r2SCAN meta-GGA run on orthorhombic Ca-Pd-Pt compound Ca2PdPt2 [No. 71] finished: formation energy = -0.91 eV atom⁻¹
r2SCAN meta-GGA run on rhombohedral Ca-La-Ni-Pt compound CaLa2Ni3Pt6 [No. 166] finished: formation energy = -0.78 eV atom⁻¹
r2SCAN meta-GGA run on orthorhombic ordered ScTe0.25Se0.75 [No. 47] finished: formation energy = -1.64 eV atom⁻¹
r2SCAN meta-GGA run on Ba3AmRu2O9 [P63/mmc] finished: formation energy = -2.41 eV atom⁻¹
r2SCAN meta-GGA run on LaNiC [P42/mmc] finished: formation energy = -0.33 eV atom⁻¹
r²SCAN+rVV10 run on YSeI [Pmmn] finished: formation energy = -1.95 eV atom⁻¹
r²SCAN+rVV10 run on monoclinic C8H16O6S4Sn [No. 15] finished: formation energy = -0.46 eV atom⁻¹
r2SCAN meta-GGA run on tetragonal Ti-V-Rh compound Ti2V2Rh [No. 139] finished: formation energy = -0.41 eV atom⁻¹